r²SCAN on r²SCAN+rVV10 geometries predicts that intact adsorbed BF3 on pristine α-Al2O3(0001) (coverage 0.73 per nm²) (remark: partly dissociated, with a bond stretched by over 18%) has a shift of the vacuum level by the adsorbate (relative to the adsorbate-free surface) of 0.49 eV.

r²SCAN on r²SCAN+rVV10 geometries gives intact adsorbed GaEt3 on amorphous SiO2 with 4.1 Si-CH3 per nm² (coverage 0.69 per nm²) (remark: one small patch, and a learned potential made the glass) a shift of the vacuum level by the adsorbate (relative to the adsorbate-free surface) of 0.35 eV.

r²SCAN on r²SCAN+rVV10 geometries predicts that the adsorbed product of the step O-H* + HfCl4 → O-HfCl3* + HCl on Si(111), with one OH on each top Si atom (coverage 0.87 per nm²) (remark: an idealized termination; the product may have lower forms) has a shift of the vacuum level by the adsorbate (relative to the adsorbate-free surface) of 1.41 eV.